Calculated properties

compound	space group	case	functional	result
Ag3Sb	Pmm2, #25	Mg_Ag center (site 3 of 3), 8.33% Mg-doped	DFT-PBEsol	density of states N(E) averaged over approximately EF ± 0.4 eV 0.294 states/eV per atom
Co2Fe3Ni	P4/mmm, #123	neutral v_Ni center, supercell of 24 atoms	DFT (r2SCAN)	density of states N(E) averaged over approximately EF ± 0.4 eV 0.700 states/eV per atom; spin polarisation of the electronic states near the Fermi level -61.37 %; total magnetic moment per cell 52.48 μB; largest atomic spin magnetic moment 3.050 μB